Calculated properties

Q: What does r2SCAN+rVV10 give for a full inhibitor layer of aniline (bound by aniline + OH* → C6H6N* + H2O) on amorphous Ta2O5 with 4.7 OH per nm² (1.27 nm² cell, 3.9 molecules per nm²) (remark: one patch of a glass that a learned potential made; the full layer is unfavourable at 200 °C and 100 Pa; the slab has a lower form)?
A: The mean N–Ta bond distance between adsorbate and surface is 2.10 Å, the average Bader partial charge of the largest surface-bound fragment of a molecule is -0.52 e and the change in the surface-normal dipole moment per cell compared with the uninhibited surface, positive if its positive end is on the vacuum side is -0.12 e Å.